DFT results

[DFT (r2SCAN)] cubic Ti6Rh7Al16 (space group No. 225), neutral Rh(Ti), supercell size: 29 atoms: density of states within about 0.4 eV of the Fermi level = 0.440 states/eV per atom
[DFT (r2SCAN)] orthorhombic Sc4InS2 (space group No. 63), neutral V(Sc) (10-fold site), supercell size: 28 atoms: density of states within about 0.4 eV of the Fermi level = 0.635 states/eV per atom
[DFT (r2SCAN)] 1T-NbSe2, Ni(Nb), dopant: Ni, 11.1%: density of states within about 0.4 eV of the Fermi level = 0.503 states/eV per atom
[DFT (r2SCAN)] rhombohedral Ti4Zr2C5 (space group No. 166), neutral Ti(Zr), supercell size: 33 atoms: density of states within about 0.4 eV of the Fermi level = 0.474 states/eV per atom
[DFT (PBEsol)] monoclinic Nb9AlB17 (space group No. 8), intermediate pair: density of states within about 0.4 eV of the Fermi level = 0.343 states/eV per atom, interaction energy of the pair (negative for attraction) = -0.456 eV
[HSE12s] Ti4Ni2O (space group Fd-3m): density of states within about 0.4 eV of the Fermi level = 0.361 states/eV per atom, spin polarisation near the Fermi level = 11.03 %, largest spin moment on one atom = 0.774 μB
[hybrid DFT (HSE06)] monoclinic Zr2AuAl2 (space group No. 12), Pd(Au), dopant: Pd, 25%: density of states within about 0.4 eV of the Fermi level = 0.446 states/eV per atom
[DFT (r2SCAN)] orthorhombic Y2Pd4GaGe3 (space group No. 21), As(Ge) (4-fold site), 1 of 9 replaced: density of states within about 0.4 eV of the Fermi level = 0.472 states/eV per atom
[DFT (r2SCAN)] rhombohedral In3Te4 (space group No. 166), Bi(In) (site 1 of 2), 1 of 12 replaced: density of states within about 0.4 eV of the Fermi level = 0.268 states/eV per atom
[r2SCAN+SOC] ε-TaN (space group No. 189): density of states within about 0.4 eV of the Fermi level = 0.103 states/eV per atom
[DFT (LDA)] orthorhombic Ti6Zn5CoN2 (space group No. 74), well-separated dopants: density of states within about 0.4 eV of the Fermi level = 0.786 states/eV per atom
[r2SCAN+rVV10] Mo3VSe8 (space group P-6m2), Ga substituting for Mo (site 2 of 2), 1 in 9: density of states within about 0.4 eV of the Fermi level = 0.216 states/eV per atom, spin polarisation near the Fermi level = -14.90 %, net spin moment of the cell = 5.452 μB, largest spin moment on one atom = 1.125 μB
[DFT (PBEsol)] cubic VNi7 (space group No. 225), W(V), 1 of 4 replaced: density of states within about 0.4 eV of the Fermi level = 1.398 states/eV per atom, spin polarisation near the Fermi level = -15.25 %, net spin moment of the cell = 4.53 μB, largest spin moment on one atom = 0.507 μB
[r2SCAN+SOC] orthorhombic NbW6Mo5 (space group No. 71), neutral H(i), supercell size: 24 atoms: density of states within about 0.4 eV of the Fermi level = 0.432 states/eV per atom
[DFT (PBEsol)] Nb3Mo2 (space group I4/mmm), Mn substituting for Mo, 1 in 10: density of states within about 0.4 eV of the Fermi level = 0.742 states/eV per atom
[WC] rhombohedral Y2CSe (space group No. 166): density of states within about 0.4 eV of the Fermi level = 0.128 states/eV per atom
[DFT (LDA)] tetragonal NbWGeSi3 (space group No. 99): density of states within about 0.4 eV of the Fermi level = 0.259 states/eV per atom
[DFT (LDA)] tetragonal MgPd5Ga (space group No. 123): density of states within about 0.4 eV of the Fermi level = 0.737 states/eV per atom
[DFT (r2SCAN)] monoclinic Hf3Zr2C2N3 (space group No. 12), Sn(Zr), 1 of 6 replaced: density of states within about 0.4 eV of the Fermi level = 0.231 states/eV per atom
[MS0] tetragonal Hf2Ge (space group No. 140), Pd(Ge), dopant: Pd, 25%: density of states within about 0.4 eV of the Fermi level = 0.678 states/eV per atom
[hybrid DFT (HSE06)] La2CuO4 (space group Cmce), Al substituting for Cu, 1 in 4: density of states within about 0.4 eV of the Fermi level = 0.040 states/eV per atom
[BEEF-vdW] cubic Ti3Sn (space group No. 221), Si(Ti), 1 of 24 replaced: density of states within about 0.4 eV of the Fermi level = 1.400 states/eV per atom
[hybrid DFT (HSE06)] hexagonal YAg6Al4 (space group No. 187), In(Ag) (11-fold site), 1 of 18 replaced (remark: doubtful): density of states within about 0.4 eV of the Fermi level = 0.233 states/eV per atom
[DFT (PBEsol)] tetragonal MnAuZn2 (space group No. 119), neutral Mn(Zn) (site 2 of 2), supercell size: 32 atoms: density of states within about 0.4 eV of the Fermi level = 0.473 states/eV per atom, spin polarisation near the Fermi level = -31.28 %, net spin moment of the cell = 32.46 μB, largest spin moment on one atom = 3.593 μB
[r2SCAN+rVV10] CsCl-type RuSi (space group No. 221), Fe(Si), 1 of 16 replaced: density of states within about 0.4 eV of the Fermi level = 0.171 states/eV per atom, spin polarisation near the Fermi level = -6.71 %, net spin moment of the cell = 4.287 μB, largest spin moment on one atom = 3.344 μB
[DFT (PBEsol)] L10 VRh, Ge(Rh), 1 of 16 replaced: density of states within about 0.4 eV of the Fermi level = 1.006 states/eV per atom
[vdW-DF-cx] Sc4GeN3 (space group P63/mmc), Sn substituting for Ge, 16.7% Sn: density of states within about 0.4 eV of the Fermi level = 0.195 states/eV per atom
[r2SCAN+rVV10] hexagonal Nb3MnSe6 (space group No. 182): density of states within about 0.4 eV of the Fermi level = 0.380 states/eV per atom, spin polarisation near the Fermi level = 40.17 %, largest spin moment on one atom = 4.321 μB
[r2SCAN+rVV10] tetragonal CoNi5S8 (space group No. 119), neutral V(Ni) (4-fold site), supercell size: 28 atoms: density of states within about 0.4 eV of the Fermi level = 0.500 states/eV per atom
[DFT (r2SCAN)] monoclinic Y2PdGa (space group No. 11), neutral V(Pd), supercell size: 32 atoms: density of states within about 0.4 eV of the Fermi level = 0.650 states/eV per atom
[TM] triclinic Ga3AlN2P2 (space group No. 1): density of states within about 0.4 eV of the Fermi level = 0.054 states/eV per atom
[DFT (PBEsol)] Ir3Ni4 (space group I4/mmm), Ru substituting for Ir (next to 8 Ir and 4 Ni), 1 in 15: density of states within about 0.4 eV of the Fermi level = 1.531 states/eV per atom